DFT results

Ni$_{3}$Ir$_{5}$ (I$\bar{4}$m2, No. 119) by r2SCAN meta-GGA -> cell volume per atom 13.0 Å3/atom
BaSrSn4O6 (Amm2) by HSE06 hybrid DFT -> computed minimum direct band gap 1.361 eV, hole conductivity effective mass (directional harmonic mean) 0.305 m_0
Ni$_{3}$RuY$_{4}$ (I4/mmm, No. 139), I4/mmm atomic arrangement with 50% mixed pairs by WC -> computed bandgap energy 0.00 eV
Tl$_{2}$LaAcTe$_{3}$Se (C2/m, No. 12), (001)-plane biaxial strain: +1%, cell clamped out of plane by r2SCAN meta-GGA -> average electron effective mass 0.82 m_0
ZnBe$_{4}$Te$_{5}$ (R$\bar{3}$m, No. 166) by r2SCAN meta-GGA -> formation energy 0.06 eV atom⁻¹
Fe$_{11}$Si$_{5}$ (Pm$\bar{3}$m, No. 221) by PBEsol+DMFT -> computed bandgap energy 0.00 eV
InAu$_{4}$ (Imma, No. 74) by DFT (PBEsol) -> formation energy -0.09 eV atom⁻¹
Ba4PtNi (C2/m) by r2SCAN meta-GGA -> cell volume per atom 44.8 Å3/atom
CuLa$_{2}$Ba (R$\bar{3}$m, No. 166) by DFT (PBEsol) -> cell volume per atom 34.7 Å3/atom
Ag9Li (Pmmm) by PET-MAD-S 1.6 (machine-learned potential) -> cell volume per atom 17.2 Å3/atom
YKS$_{2}$ (R$\bar{3}$m, No. 166) by r2SCAN+SOC -> hole conductivity effective mass (directional harmonic mean) 0.623 m_0
Cu$_{2}$ScLuO$_{2}$Se$_{2}$ (P4mm, No. 99) by TASK (remark: doubtful) -> hole conductivity effective mass (directional harmonic mean) 0.745 m_0
Zn$_{3}$N$_{2}$ (R$\bar{3}$c, No. 167) by N12 -> electronic DOS in a window of about ±0.2 eV centered on the Fermi energy 0.038 states/eV per atom, shear modulus (VRH average) 51.56 GPa, E$_{VRH}$ 138.7 GPa, elastic stiffness constant C$_{11}$ 263.2 GPa, elastic stiffness constant C$_{12}$ 122.9 GPa, elastic stiffness constant C$_{13}$ 104.9 GPa
ordered WAl$_{0.5}$In$_{0.5}$Se$_{4}$ (Cm, No. 8) by r2SCAN meta-GGA -> formation energy -0.45 eV atom⁻¹
Zn$_{2}$Cd$_{3}$MgS$_{6}$ (P3m1, No. 156), ε$_{biax}$ = -2% in the (11$\bar{2}$0) plane by DFT-LDA -> hole conductivity effective mass (directional harmonic mean) 0.487 m_0
CoNi4Cu3 (Cmmm), on the lattice of CoNi4Ag3 by r2SCAN+rVV10 -> computed bandgap energy 0.00 eV
ordered AuAlSe$_{0.5}$S$_{1.5}$ (C2, No. 5) by HSE06 hybrid DFT -> average electron effective mass 0.32 m_0
KLiMg3O4 (Cm) by HSE06 hybrid DFT -> computed minimum direct band gap 5.089 eV
2H-NbSe$_{2}$ by rev-vdW-DF2 -> Poisson's ratio (Hill) 0.302
Ru$_{2}$V$_{3}$ (C2/m, No. 12) by MACE-MPA-0 (machine-learned potential) -> Θ$_{D}$ (elastic) 461.8 K
C$_{6}$Cl$_{2}$Sb$_{2}$S$_{4}$ (P2$_{1}$/c, No. 14) by DFT-LDA (remark: doubtful: it includes the strain energy of another functional's geometry) -> formation energy 0.18 eV atom⁻¹
HgSiS (P3m1, No. 156) by rev-vdW-DF2 -> formation energy -0.12 eV atom⁻¹
Sn$_{4}$CuAuPd$_{4}$ (Pm, No. 6), [010] axis strained uniaxially by +3.6% by r2SCAN meta-GGA (remark: doubtful) -> ΔE vs. the undeformed cell 7.322 meV per atom
Zn5OTe4 (I-4) by r2SCAN meta-GGA -> optical transition energy (median) 4.646 eV